Calculated properties

interstitial F at the Si-terminated CoSi2(111)/Ta-terminated WC-type TaN(0001) coincidence interface (solute coverage 1 atom per 0.86 nm², 7:12 coincidence cell, 10.9° rotation, TaN strained -2.2% and -2.2%) was studied in RPBE (remark: not checked against measurements; an idealized interface, with no sites tried inside the TaN), where its segregation energy from its most stable form, which pushes one Co off its site into an interstice, in bulk CoSi2 (negative if bound) (most stable site) equals -0.81 eV.